DFT results

formula  symmetry  theory  remark  energy relative to the composition-weighted average of Co$_3$PdSi$_4$ and Co$_3$PtSi$_4$ in their R3 forms [meV/atom]
rhombohedral Co$_6$PdPtSi$_8$  No. 146  DFT-LDA  doubtful: it includes the strain energy of another functional's geometry  -0.597